First-principles data

At the hybrid DFT (HSE06) level, O interstitial near the amorphous Al₂O₃/amorphous InGa₃Zn₂O₈ interface (6.9 Å deep in the amorphous InGa₃Zn₂O₈ measured from interface #2, number of bonds: 2 to O for charge +2 e, 1 to Ga and 2 to In for charge -2 e) (remark: one site in one model; shallow levels aren't counted; includes a wider rearrangement of the stack; the defect moves or rebonds away from this site; its depth differs with its charge) shows a lowest-formation-energy charge state with the Fermi level at the valence band edge of amorphous InGa₃Zn₂O₈ of 2 e and a stable charge state at the CBM of amorphous InGa₃Zn₂O₈ of -2 e.